Calculated properties

## Mo (Im-3m), freestanding (110) thin film (t = 0.67 nm), 3-atomic-layer slab, ordered N adsorption on the top side at a coverage of 7.1 × 10¹⁴ atoms/cm²
DFT-r2SCAN results
relaxed interlayer spacing (layers 1 and 2 from the top): 2.243 Å
relaxed interlayer spacing (layers 2 and 3 from the top): 2.148 Å

## ZrN (Fm-3m), freestanding (100) thin film (t = 1.37 nm), 6 monolayers
DFT-r2SCAN results
relaxed interlayer spacing (layers 1 and 2 from the top): 2.259 Å
relaxed interlayer spacing (layers 2 and 3 from the top): 2.299 Å
relaxed interlayer spacing (layers 3 and 4 from the top): 2.282 Å

## Ir (Fm-3m), freestanding (111) thin film (t = 0.67 nm), 3-atomic-layer slab, ordered H adsorption on the top side at a coverage of 7.8 × 10¹⁴ atoms/cm²
DFT-r2SCAN results
relaxed interlayer spacing (layers 1 and 2 from the top): 2.179 Å
relaxed interlayer spacing (layers 2 and 3 from the top): 2.174 Å

## MoSi2 (I4/mmm), freestanding (110) thin film (t = 1.13 nm), 5 monolayers
DFT-r2SCAN results
relaxed interlayer spacing (layers 1 and 2 from the top): 2.221 Å
relaxed interlayer spacing (layers 2 and 3 from the top): 2.270 Å
relaxed interlayer spacing (layers 3 and 4 from the top): 2.270 Å

## CoAl (Pm-3m), freestanding (100) thin film (t = 0.71 nm), 5-atomic-layer slab with two Al-terminated surfaces
DFT-PBEsol results
relaxed interlayer spacing (layers 1 and 2 from the top): 1.300 Å
relaxed interlayer spacing (layers 2 and 3 from the top): 1.492 Å
relaxed interlayer spacing (layers 3 and 4 from the top): 1.492 Å

## CuAl2 (I4/mcm), free-standing 1.7 nm thick (100) film, 17 atomic layers, both faces Al-terminated and cut 1.09 Å above the next Al layer
DFT-r2SCAN results
relaxed interlayer spacing (layers 1 and 2 from the top): 0.814 Å
relaxed interlayer spacing (layers 2 and 3 from the top): 1.204 Å
relaxed interlayer spacing (layers 3 and 4 from the top): 0.814 Å

## Cu (Fm-3m), freestanding (111) thin film (t = 1.24 nm), 6 monolayers
DFT-r2SCAN results
relaxed interlayer spacing (layers 1 and 2 from the top): 2.052 Å
relaxed interlayer spacing (layers 2 and 3 from the top): 2.062 Å
relaxed interlayer spacing (layers 3 and 4 from the top): 2.066 Å

## CoSi2 (Fm-3m), free-standing 3.99 nm thick (111) film, 39 atomic layers, both faces Si-terminated and cut 0.77 Å above the next Co layer
DFT-r2SCAN results
relaxed interlayer spacing (layers 1 and 2 from the top): 0.650 Å
relaxed interlayer spacing (layers 2 and 3 from the top): 0.770 Å
relaxed interlayer spacing (layers 3 and 4 from the top): 1.517 Å

## NiSi (Pnma), freestanding (010) thin film (t = 1.84 nm), 11 monolayers
DFT-r2SCAN results
relaxed interlayer spacing (layers 1 and 2 from the top): 1.570 Å
relaxed interlayer spacing (layers 2 and 3 from the top): 1.671 Å
relaxed interlayer spacing (layers 3 and 4 from the top): 1.660 Å

## NiAl (Pm-3m), freestanding (110) thin film (t = 0.61 nm), 3-atomic-layer slab, ordered F adsorption on the top side at a coverage of 8.6 × 10¹⁴ atoms/cm²
DFT-r2SCAN results
relaxed interlayer spacing (layers 1 and 2 from the top): 2.036 Å
relaxed interlayer spacing (layers 2 and 3 from the top): 2.026 Å

## Al (Fm-3m), freestanding (110) thin film (t = 1.83 nm), 13 monolayers
DFT-r2SCAN results
relaxed interlayer spacing (layers 1 and 2 from the top): 1.319 Å
relaxed interlayer spacing (layers 2 and 3 from the top): 1.450 Å
relaxed interlayer spacing (layers 3 and 4 from the top): 1.393 Å

## MoP (P-6m2), freestanding (0001) thin film (t = 0.8 nm), 5-atomic-layer slab with two P-terminated surfaces
DFT-r2SCAN results
relaxed interlayer spacing (layers 1 and 2 from the top): 1.531 Å
relaxed interlayer spacing (layers 2 and 3 from the top): 1.616 Å
relaxed interlayer spacing (layers 3 and 4 from the top): 1.616 Å

## IrAl (Pm-3m), freestanding (110) thin film (t = 0.64 nm), 3-atomic-layer slab, ordered N adsorption on the top side at a coverage of 7.9 × 10¹⁴ atoms/cm²
DFT-r2SCAN results
remark: the adsorbed layer is unstable against desorbing as molecules
relaxed interlayer spacing (layers 1 and 2 from the top): 2.245 Å
relaxed interlayer spacing (layers 2 and 3 from the top): 2.089 Å